Compound & Space group & Case & Theory & Remark & Result \\
\hline
3C-SiC & F-43m & Cu on Si's site, net spin 3 μB at charge 0 and 2 μB at charge -1 & HSE06 & the spin is unsure; such values missed their lab check & Franck–Condon relaxation energy in charge state 0 after a vertical transition from charge state -1 0.26 eV; Huang–Rhys S of the final charge state 0 after a vertical transition at the geometry of charge state -1 4.7; 1D effective phonon energy ħΩ, charge 0, 0/-1 CCD 46 meV; Franck–Condon relaxation energy in charge state -1 after a vertical transition from charge state 0 0.26 eV; Huang–Rhys S of the final charge state -1 after a vertical transition at the geometry of charge state 0 4.5; 1D effective phonon energy ħΩ, charge -1, 0/-1 CCD 47 meV \\
corundum (Al$_2$O$_3$) & - & point defect $\mathrm{Al_{i}}$, spin magnetic moments of 0 and 1 μB in charge states +1 and 0, respectively, metastable in charge state +1 & r2SCAN & a lower electronic state was found; such values missed their lab check & Franck–Condon relaxation energy in charge state +1 after a vertical transition from charge state 0 2.24 eV; Huang–Rhys S of the final charge state +1 after a vertical transition at the geometry of charge state 0 39; 1D effective phonon energy ħΩ, charge +1, +1/0 CCD 52 meV; 1D effective phonon energy ħΩ, charge 0, +1/0 CCD 53 meV; emission FWHM at 0 K for hole capture in charge state 0 0.67 eV \\
beta-Si$_3$N$_4$ & P6$_3$/m & ($\mathrm{Ge_{Si}}$ + $\mathrm{P_{Si}}$) complex, spin magnetic moments of 0 and 1 μB in charge states -1 and -2, respectively, metastable in charge state -2 & HSE06 & it has rearranged away from the named sites; one charge is never the lowest (negative U); from an extrapolated curve; such values missed their lab check & Franck–Condon relaxation energy in charge state -2 after a vertical transition from charge state -1 1.18 eV; Huang–Rhys S of the final charge state -2 after a vertical transition at the geometry of charge state -1 27 \\
2H-AlN & - & point defect $\mathrm{O_{N}}$, total magnetic moment 0 μB for q = +1 and 1 μB for q = 0 & HISS & one charge is never the lowest (negative U); such values missed their lab check & Franck–Condon relaxation energy in charge state +1 after a vertical transition from charge state 0 1.77 eV; Huang–Rhys S of the final charge state +1 after a vertical transition at the geometry of charge state 0 29; 1D effective phonon energy ħΩ, charge +1, +1/0 CCD 58 meV; 1D effective phonon energy ħΩ, charge 0, +1/0 CCD 56 meV; emission FWHM at 0 K for hole capture in charge state 0 0.80 eV \\